crystal, symmetry, functional, density of states within about 0.2 eV of the Fermi level [states/eV per atom], mean Fermi velocity [10⁵ m/s], shear modulus (Hill average) [GPa], Young's modulus (Hill average) [GPa], elastic constant C11 [GPa], elastic constant C12 [GPa]
TiTaMoIr, "F-43m, No. 216", hybrid DFT (HSE06), 0.178, 4.050, 130.9, 336.1, 502.5, 138.1